Task: estimate the DD-r2SCAN result for Te on O's site in α-Al2O3 in R-3c (net spin 1 μB at charge +1 and 0 μB at charge 0) (remark: such barriers missed their lab check, and real ones can be far lower).
Answer: E<sub>b</sub> (Marcus), hole capture, q = 0 1.90 eV

Q: What does HSE06 on r2SCAN geometries give for an O atom (bonded to 1 Ga and 3 Zn; 3.34 Å from the defect) at an O vacancy holding two H (charge 0; as two H on metals; the missing O was bonded to 4 Zn; nearest metals Zn at 1.6 Å, Zn at 1.8 Å, Zn at 2.3 Å, Zn at 2.6 Å and Zn at 3.4 Å) in amorphous Ga-Zn-O with Ga:Zn = 1:2 (remark: such values missed their lab check; a learned potential made the glass)?
A: The nuclear quadrupole coupling constant C_Q of ¹⁷O is -3.00 MHz.

Task: estimate the r²SCAN result for K substituted at the Ta position in non-crystalline Ta<sub>75</sub>Si<sub>25</sub> (mean over sites) (remark: a learned potential made the glass).
Answer: net Bader charge of K 0.43 e, QTAIM atomic volume of K 13.3 Å³, magnetic moment per K atom 0 μ_B and nearest-neighbour distance from K 2.61 angstrom

Task: estimate the HSE06 result for interstitial Fe in MgZn3Se4 in P-43m (an ordered alloy) (remark: a lower state may be missing; less sure for a partly filled d or f shell; the host's gap may be too narrow; this method missed its lab check).
Answer: trap level E<sub>t</sub> − E<sub>v</sub> (+2/+1) 1.30 eV and trap depth E<sub>c</sub> − E<sub>t</sub> (+2/+1) 1.34 eV

Task: estimate the PBE0-D3(BJ)/SMD//B3LYP-D4 result for the aqueous cleavage of the Zn-O bond of Zn(OH)(H2O)2-OIn(OH)2(H2O) (a cluster model of an oxide of In, Ga, Zn or Sn, such as IGZO or ITO) by HF (3 further explicit waters, etchant at 1 mol/L, a path on which the metal first binds the new group) (remark: this method missed its lab check; the change with temperature is unreliable; the metal has fewer neighbors than in many solids, so may react far more easily than its film; the metal may hold too few waters; ωB97M-V's barriers on metals are below measured ones; forms with a further bridge, which can be much lower, were left out).
Answer: log10 of the Eyring rate constant per bond (s⁻¹) at 80 °C and 1 M etchant 6.8

Q: What does HSE06 + one-dimensional multiphonon theory give for N on As's site next to a vacancy of As in zinc-blende GaAs in F-43m (net spin 0 μB at charge +1 and 1 μB at charge 0) (remark: one charge is never the lowest (negative U); from an extrapolated curve; such values missed their lab check badly, and real capture can be far faster)?
A: The electron capture cross section by direct multiphonon emission at room temperature for the defect in charge state +1 is 4.2e-13 cm², the electron capture cross section by direct multiphonon emission at 150 K for the defect in charge state +1 is 1e-12 cm², the electron capture cross section by direct multiphonon emission at 450 K for the defect in charge state +1 is 2.4e-13 cm², the electron capture coefficient C<sub>n</sub> at room temperature by direct multiphonon capture, initial charge state +1 is 2e-05 cm³/s and the E<sub>σ</sub> for electron capture near 300 K, initial charge state q = +1 is -0.03 eV.

Q: What does HSE06//r2SCAN+rVV10 give for the reaction O(g) → O(surface) on H-terminated Ge(111) (one H per top Ge) with 1.6 O per nm² adsorbed (1.25 nm² cell) (remark: r2SCAN+rVV10 missed its lab check on metals)?
A: The mean energy of reaction for building up this coverage from zero is -5.19 eV.

Task: estimate the PBEsol on rescaled r2SCAN geometries result for a suspended (001)-oriented film, 0.57 nm in thickness, of tantalum phosphide in No. 109 (4 atomic layers, unlike faces with the top one Ta-terminated, with 9 O atoms/nm² adsorbed in an ordered layer on the top face, 300 K, current along the more conductive in-plane <100> axis) (remark: not checked against measurements; for the clean film: functionals differ widely on its moments).
Answer: ballistic conductance ratio G/G<sub>clean</sub> (same crystallographic direction) 0.863